Calculated properties

N12-SX run on AgCrTiS4 [P2/m] finished: calculated max. energy gap near E_F = 0.789 eV, calculated energy gap between occupied and unoccupied states = 0.789 eV, maximum local spin moment = 2.739 μ_B
r2SCAN meta-GGA run on Ba2PtAuAl4 [Amm2], (010) surface, 10.7 Å film finished: density of states N(E) averaged over approximately E_F ± 0.2 eV = 0.530 states/eV per atom
BEEF-vdW run on RhCoZnGa [F4̄3m, No. 216], substitutional Pb impurity at the Ga site (PbGa), substitution level 1/8 finished: substitution energy E_sub = 2.09 eV
DFT-LDA run on Si₁₅Cl [R3̄m, No. 166], close dopant pair finished: calculated energy gap between occupied and unoccupied states = 0.000 eV
r2SCAN meta-GGA run on SrNi₂Ge [P6₃/mmc, No. 194], neutral native Sr interstitial (Srᵢ), 32 atoms per supercell, pure elements as reference finished: ΔE_f = 3.18 eV
MS-B86bl run on TiMo₂TaSi₄ [Pmm2, No. 25] finished: density of states N(E) averaged over approximately E_F ± 0.4 eV = 0.452 states/eV per atom
r2SCAN+rVV10 run on As₂Se₃ [C2/m, No. 12], substitutional Ru impurity at the As site (RuAs) (6-fold site), substitution level 1/12 finished: lattice parameter along the a axis = 13.54 Å, lattice parameter b = 3.721 Å, average bond length at the dopant site (6 nearest neighbors) = 2.508 Å
PBEsol+DMFT run on antiperovskite Co₄N finished: largest screened d-shell local moment in the paramagnetic phase = 1.728 μ_B, highest instantaneous on-site magnetic moment of the d electrons = 1.917 μ_B
r2SCAN meta-GGA run on HfO₂ [Pbcn, No. 60], substitutional F impurity at the O site (FO), substitution level 1/16 finished: lattice parameter along the a axis = 4.868 Å, lattice parameter b = 5.803 Å, cell length c = 5.280 Å, average bond length at the dopant site (3 nearest neighbors) = 2.231 Å, relative variation of the volume per atom = 1.421 %
optB88-vdW run on LaNiGeN [P4/nmm, No. 129] finished: density of states N(E) averaged over approximately E_F ± 0.2 eV = 0.504 states/eV per atom
AM05 run on InAlAsSb [Pm], P substituting for Sb (next to 1 Al and 3 In), 1 in 6 (remark: doubtful: it includes the strain energy of another functional's geometry) finished: substitution energy E_sub = -0.53 eV
HSE06 hybrid DFT run on AcLaTl2Te2Se2 [P2/m] finished: density = 6.672 g/cm3, average nearest-neighbor distance = 3.203 Å, lattice parameter along the a axis = 7.997 Å, lattice parameter b = 4.599 Å, cell length c = 8.446 Å, cell angle beta (conventional cell) = 107.9 °
r2SCAN meta-GGA run on Y₄S₃O₄ [Amm2, No. 38] finished: lattice parameter along the a axis = 8.151 Å, lattice parameter b = 3.776 Å, cell length c = 12.08 Å
r2SCAN+D4 run on In₂Ga₅P₃Sb₄ [Cm, No. 8], substitutional Te impurity at the P site (TeP) (next to 4 In), substitution level 1/9 (remark: doubtful) finished: substitution energy E_sub = 0.63 eV
M08-HX run on tetragonal SrHfO3 [I4/mcm], Cd substituting for Sr, 1 in 8 (remark: doubtful: the cell's symmetry or starting geometry may have kept it from a lower structure) finished: calculated energy gap between occupied and unoccupied states = 8.096 eV
HSE06 hybrid DFT run on LiInPb₂O₆ [R3, No. 146], substitutional Hg impurity at the In site (HgIn), substitution level 1/4 (remark: doubtful: it includes the strain energy of another functional's geometry) finished: substitution energy E_sub = 5.48 eV
r2SCAN meta-GGA run on Y₂RuNiGa₄ [Amm2, No. 38], neutral H interstitial defect (Hᵢ), 32 atoms per supercell, pure elements as reference finished: ΔE_f = -0.28 eV
SCAN+rVV10 run on chalcopyrite MgSiAs₂ [I4̄2d, No. 122], substitutional Sc impurity at the Mg site (ScMg), substitution level 1/16 (remark: doubtful: the moment doesn't fit the electron count, so bands are partly filled on this k-mesh) finished: M_tot per cell = 0.749 μ_B, maximum local spin moment = 0.385 μ_B
r2SCAN meta-GGA run on Fe2CoGe [F-43m], Be substituting for Co, 1 in 8 finished: substitution energy E_sub = 0.62 eV
r2SCAN meta-GGA run on Ti₈Al₇Ge [Fmmm, No. 69], pair in the middle configuration finished: shortest Ge–Ge distance = 4.006 Å
r2SCAN meta-GGA run on Ta₂N [P3̄1m, No. 162], substitutional Na impurity at the Ta site (NaTa), substitution level 1/18 finished: density of states N(E) averaged over approximately E_F ± 0.4 eV = 0.299 states/eV per atom
HSE06 hybrid DFT run on SrNiSi₂ (112̄0) [R3m, No. 160], 9.7 Å thin film (remark: doubtful: it includes the strain energy of another functional's geometry) finished: surface energy σ = 0.90 J/m^2
DFT (PBEsol) run on La3InO3 [C2/m], neutral O vacancy (site 3 of 3), 28-atom cell (remark: doubtful: it relaxed to a cell whose proportions differ from the given one's by over 8%) finished: density of states N(E) averaged over approximately E_F ± 0.4 eV = 0.388 states/eV per atom
r2SCAN meta-GGA run on Rh3Zn [R-3m], In substituting for Zn (site 2 of 2), 1 in 9 finished: density of states N(E) averaged over approximately E_F ± 0.4 eV = 1.073 states/eV per atom